First-principles data

Y3CBi [Cmcm, no. 63]
functional: r2SCAN
Y 4d orbital occupancy per atom: 2.0
C 2p orbital occupancy per atom: 3.4
C 2p-band center vs. EF (occupied states): -2.05 eV
Bi 6s orbital occupancy per atom: 1.6
Bi 6s-band center vs. EF (occupied states): -11.27 eV
Bi 6p orbital occupancy per atom: 3.8

CuAlGeTe4 [I-4, no. 82]
functional: r2SCAN+rVV10
Te 5s orbital occupancy per atom: 1.8
barycentre of the filled part of the Te 5s band referenced to the valence band edge Ev: -11.34 eV
Te 5p orbital occupancy per atom: 4.3
barycentre of the filled part of the Te 5p band referenced to the valence band edge Ev: -2.89 eV